InSnAs in I4mm; PET-OMat-S (machine-learned potential); formation energy: 0.06 eV per atom
Nb₂Co₃Cu in R3̄m, biaxial ε_∥ = -2%, (101̄0) plane; DFT (PBEsol); V/N: 12.2 Å³ per atom
Pd2Te3 in R-3m; SCAN (remark: doubtful); N(E) within ~0.2 eV of E_F: 0.382 states/eV per atom
BaLaAuTe₃ in Cmcm; DFT (PBEsol); a: 4.506 Å; length of lattice vector b: 14.86 Å; lattice parameter c: 11.63 Å; density: 7.303 g/cm3; mean NN distance: 2.946 Å
Sn₂S₂TeSe in Pmc2₁; r2SCAN+D3(BJ); formation energy: -0.40 eV per atom
Sc4AlInSi4 in P4/m; DFT (PBEsol); V/N: 17.6 Å³ per atom
Cs₂WBr₄I₂ in I4/mmm; vdW-DF-C09 (remark: doubtful: it includes the strain energy of another functional's geometry); formation energy: -1.39 eV per atom
Na₂Mg₂AsP in P4̄m2, with the lattice vectors of Na₂Cd₂AsP; vdW-DF-C09; effective mass of electrons: 0.11 m_e
ordered Si₀.₁₂₅Ge₀.₈₇₅ in P4̄m2; DFT (PBEsol); bulk modulus B_0: 72 GPa
Ti₃Ru in Fm3̄m, under an applied pressure of 2.5 GPa; BEEF-vdW; net magnetization: 0.55 Bohr magnetons per atom
CrBi₄Te₇ in C2/m, biaxial ε_∥ = -0.8%, (010) plane; CHGNet 0.3.0 (machine-learned potential); E_strain: 0.315 meV per atom; direction-averaged in-plane stress σ_ip (positive for tension): -0.181 GPa
ZrIrSi in P6̄2m; r2SCAN+SOC; V/N: 15.9 Å³ per atom
MnNi6Sn in P4/mmm; MS1; N(E) within ~0.2 eV of E_F: 0.497 states/eV per atom; spin polarization ratio near the Fermi energy: -21.74 %; largest local magnetic moment (spin contribution): 3.624 μ_B
Ag₂Ga₂SSe₃ in P1, P1 ordering, 67% unlike pairs; DFT (PBEsol); energy relative to the ordered C2 structure: 0.002 meV per atom
Al₄BAs₅ in I4̄m2; PET-OMAD-S (machine-learned potential) (remark: without LO-TO splitting); highest Γ-point phonon frequency: 564 1/cm
TiCoGe in P-62m, +1.6% uniaxial strain along [0001], other dimensions held; r2SCAN meta-GGA; N(E) within ~0.2 eV of E_F: 0.626 states/eV per atom; spin polarization ratio near the Fermi energy: 15.53 %; largest local magnetic moment (spin contribution): 0.590 μ_B
SrPdSn₂ in Pnma; r2SCAN meta-GGA; formation energy: -0.65 eV per atom
alpha-O in C2/m, started as C2/m; DD-r2SCANH; largest local magnetic moment (spin contribution): 0.869 μ_B
ordered Hf₀.₇₅Zr₀.₂₅O₂ in P4̄m2, biaxial ε_∥ = -1%, (001) plane; DFT (PBEsol); calculated electronic band gap: 4.37 eV
CeVO4 in C2/c, on the lattice of CeNbO4; HSE06 hybrid DFT; net magnetization: 0.17 Bohr magnetons per atom
GaAlB2As4 in P1; DFT (PBEsol); calculated electronic band gap: 0.40 eV
Si₃C₄ in C2/m, +3% [100]/[010] shear strain; WC; calculated electronic band gap: 0.52 eV
ordered Sn₁.₅Si₁.₅N₄ in C2, uniaxial [001] strain of +1.5%, laterally clamped; PET-OMat-S+D3(BJ) (machine-learned potential); E_strain: 2.108 meV per atom; applied uniaxial stress (σ > 0 for tension): 3.723 GPa
Lu2IrCo in P4/mmm, at 5 GPa; DFT (PBEsol); reflectivity R(λ = 589 nm): 49.16 %; optical constant n at 589 nm: 2.394; optical extinction coefficient at a wavelength of 589 nm: 2.705; optical constant n at 193 nm: 1.860; optical extinction coefficient at a wavelength of 193 nm: 2.385
CaFe₂Si₂ in I4/mmm, uniaxial [001] strain of -3%, laterally clamped; SOGGA11; N(E) within ~0.2 eV of E_F: 0.967 states/eV per atom; largest local magnetic moment (spin contribution): 0.000 μ_B
TaZrAl₄ in F4̄3m; DFT (PBEsol); reflectivity R(λ = 589 nm): 52.51 %; optical constant n at 589 nm: 3.973; optical extinction coefficient at a wavelength of 589 nm: 2.955; optical constant n at 193 nm: 1.374; optical extinction coefficient at a wavelength of 193 nm: 2.617
Zn₃SSeTe in Imm2, +3% strain applied along the [010] axis; vdW-DF; directionally averaged hole effective mass (harmonic mean): 0.279 m_e
HgSiS in P3m1; rev-vdW-DF2; bulk modulus B_0: 24 GPa
HgS in P3m1; r2SCAN meta-GGA; a: 4.193 Å; lattice parameter c: 27.38 Å; density: 7.413 g/cm3; mean NN distance: 2.566 Å; vs measured: HgS (red, P3121): density = 8.09 g/cm³ (298 K)
CrPd₃ in I4/mmm, biaxial ε_∥ = -2.4%, (001) plane; DFT (PBEsol); net magnetization: 0.64 Bohr magnetons per atom
S in P3₂21, under an applied pressure of 1.5 GPa; G0W0+BSE; binding energy of the first direct exciton: 0.433 eV; n_BSE(589 nm): 2.751; vs measured: S (Fddd) at ambient pressure: refractive index = 2.038 (native sulphur)
Co₅Si in Cmmm, ferromagnetic (100) sheets with alternating magnetization; DFT (PBEsol); N(E) within ~0.4 eV of E_F: 1.664 states/eV per atom; largest local magnetic moment (spin contribution): 0.000 μ_B; energy difference ΔE relative to the calculation started from ferromagnetic (FM) order: 37.53 meV per Co atom